Computed values

monoclinic hafnium dioxide, Ca–H defect pair (Ca(Hf)–H(i)), charge 0, spin 1/2, about C1 symmetry by r2SCAN on HSE06 geometries (remark: this charge is never the stable one) → total calcium spin population 0.01 electrons, total hydrogen spin population 0.00 electrons, total hafnium spin population -0.04 electrons, total oxygen spin population 1.03 electrons